Computed values

## pristine copper (111) substrate, surface Cu atom (bonded to H and 9 Cu; level with the adsorbate-free surface's top heavy atom; one of 3 alike) beside reacted SiH3Cl (split into ClH2Si (on Cu) and H (on Cu)), surface coverage 1.14 nm⁻²
r2SCAN ΔSCF on r2SCAN+rVV10 geometries results
remark: its lab check passed, but had no case like this; other products may be lower
Fermi-referenced Cu 2p3/2 XPS binding energy calibrated to a single measured peak: 932.74 eV
Cu 2p3/2 CLS relative to the substrate component: -0.06 eV
Cu 2p3/2 CLS in the initial-state approximation, relative to the substrate peak: -0.15 eV
screening component of the substrate-referenced copper 2p3/2 binding-energy shift: 0.09 eV